{"compound": "free-standing (011) slab of polar orthorhombic (Pca21) Hf0.5Zr0.5O2 with 8 cation layers", "system": "polar axis c, Hf and Zr in alternate planes, with 3 H2O taken up on each face per 37 Å² cell", "method": "LDA on r2SCAN+rVV10 geometries", "remark": "not checked against measurements", "relative energy of the parent bulk polymorph, referenced to bulk monoclinic P21/c [meV per cation]": 43.3}
{"compound": "freestanding HfO2 thin film with (111) orientation and 5 cation layers derived from the R3 bulk structure", "system": "indexed on a 5.1 × 5.1 × 5.1 Å cell, with 4 H2O taken up on each face per 44 Å² cell, faces named by its polarization as cut", "method": "r2SCAN on r2SCAN+rVV10 geometries", "remark": "not checked against measurements", "relative energy of the parent bulk polymorph, referenced to bulk monoclinic P21/c [meV per cation]": 203.7}
{"compound": "free-standing (011) slab of polar orthorhombic (Pca21) ZrO2 with 8 cation layers", "system": "polar axis c, with 1 × (O replaced by 2 Cl) on each face per 38 Å² cell, faces named by its polarization as cut", "method": "one-shot HSE06 on r2SCAN+rVV10 orbitals and geometries", "remark": "not checked against measurements", "relative energy of the parent bulk polymorph, referenced to bulk monoclinic P21/c [meV per cation]": 62.4}